crystal & system & method & remark & result \\
\hline
system of two uncharged Ti atoms in free space & lowest-energy electronic state found & scalar-relativistic r2SCAN & - & energy of the next electron configuration found above the lowest (1 Å apart) 0.60 eV; energy of the next electron configuration found above the lowest (1.1 Å apart) 0.57 eV; energy of the next electron configuration found above the lowest (1.2 Å apart) 0.52 eV; energy of the next electron configuration found above the lowest (1.3 Å apart) 0.48 eV; energy of the next electron configuration found above the lowest (1.4 Å apart) 0.47 eV; energy of the next electron configuration found above the lowest (1.5 Å apart) 0.22 eV \\
Zn_Co substitutional defect at the Σ11 (113) symmetric [1$\bar{1}$0]-tilt grain boundary in fluorite CoSi$_2$ & Γ = 1/0.94 atoms/nm² & r2SCAN & not checked against measurements & segregation energy from a substitutional site in bulk CoSi2 (negative if bound) (most stable site) -0.35 eV \\
amorphous SiO$_2$ with 4.1 OH/nm² & reaction O-H* + RuO4 → O-RuO3(OH)* at a full inhibitor layer of methanesulfonic acid (bound by MeSO3H + OH* → CH3SO3* + H2O; 3.4 per nm²), surface cell area 1.45 nm², p = 10 Pa & transition-state theory on r2SCAN+rVV10 & not checked against measurements; one patch of a glass that a learned potential made; the slab has a lower form; with estimated vibrations & log10 of the prefactor of the reaction from the adsorbed state in s⁻¹ (250 °C) 11.2; log10 of the rate constant of the reaction from the adsorbed state in s⁻¹ (250 °C) -6.5 \\
the reaction Ru(cymene)(chd)* → Ru(cyclo[C(C(CH3)2)CHCHC(CH3)CHCH])(chd)* + H* on Ru(0001) & chd: 1,3-cyclohexadiene, cymene: p-cymene & harmonic transition-state theory on RPBE//rev-vdW-DF2 & - & log10 of the reaction probability per collision from the gas (300 °C) -17.2 \\